First-principles data

With HISS, we obtain for a-Al2O3/a-InGaZnO4 interface with a nearby oxygen vacancy (6.4 Å into the amorphous InGaZnO4 from interface 1) (remark: one site in one model; one charge is only metastable; the glass itself may hold the carrier; the defect moves or rebonds away from this site; a lower structure may be missing; the same calculation in HSE06 missed its lab check) an E_t − E_v (+2/+1), a-InGaZnO4 of 4.22 eV. Calculations on an O vacancy near the interface of amorphous SiO2 on amorphous InGaZnO4 (model 2) (0.4 Å into the amorphous SiO2 from interface 1) with HISS (remark: one site in one model; includes a wider rearrangement of the stack; the same calculation in HSE06 missed its lab check) yield an E_t − E_v (+2/0), a-InGaZnO4 of 2.11 eV.